compound & symmetry & case & theory & remark & result \\
\hline
Sn$_2$Pt$_2$S$_5$Se$_3$ & P3m1, #156 & neutral Se$_{Pt}$ (next to 6 S), 36 atoms per supercell & HSE06+D3 & - & calculated widest gap near the Fermi level 0.901 eV; calculated gap between filled and empty levels 0.901 eV \\
SbBO$_3$ & - & Zn$_{Sb}$ in a sheet, 1 of 6 replaced & DFT (LDA) & doubtful & net spin moment of the cell 0.152 μB; largest spin moment on one atom 0.027 μB \\
chalcopyrite AgGaSe2 & I-42d & Ti substituting for Ga, 1 in 8 & DFT-PBEsol & - & net spin moment of the cell 0.926 μB; largest spin moment on one atom 0.675 μB \\
Mn$_2$Fe$_5$Co & P$\bar{6}$m2, #187 & (11$\bar{2}$0) slab, 6.1 Å thick layer & DFT-PBEsol & doubtful & surface energy 3.42 J/m2 \\
Sc$_4$Ga$_2$Ge$_3$O$_{15}$ & Cc, #9 & - & DFT-HSE06 & doubtful: it includes the strain energy of another functional's geometry & energy of mixing from Sc2GeO5 and Ga2GeO5 in the C2/c structure 15.09 meV/atom \\
manganese aluminum & Pm$\bar{3}$m, #221 & Mn-site vanadium, 1 of 16 replaced & DFT-r2SCAN & - & density of states within about 0.4 eV of the Fermi level 0.505 states/eV per atom; spin polarisation near the Fermi level -36.29 %; net spin moment of the cell 51.38 μB; largest spin moment on one atom 3.476 μB \\
Rb$_2$LaBiSe$_4$ & P2/m, #10 & neutral V$_{Rb}$ (site 2 of 2), 32 atoms per supercell & DFT-PBEsol & - & calculated widest gap near the Fermi level 1.735 eV; calculated gap between filled and empty levels 0.000 eV \\
CdCl2-type cobalt(II) chloride & - & isolated sheet, 3-layer slab & r²SCAN+rVV10 & - & net moment 1.00 μB/atom \\
K4Cu2AsSb & Amm2 & - & DFT-PBEsol & - & bulk modulus 21 GPa \\
NiAl$_4$ & I4/mmm, #139 & - & DFT-r2SCAN & doubtful & density of states within about 0.4 eV of the Fermi level 0.368 states/eV per atom \\
Sc$_6$As$_2$S & C2/m, #12 & (110) slab, 3.5 Å thick layer & DFT-PBEsol & - & work function 2.99 eV \\
AgBS$_2$ & C2/c, #15 & (001) slab, 6.9 Å thick layer & DFT-PBEsol & - & ionization energy 6.12 eV \\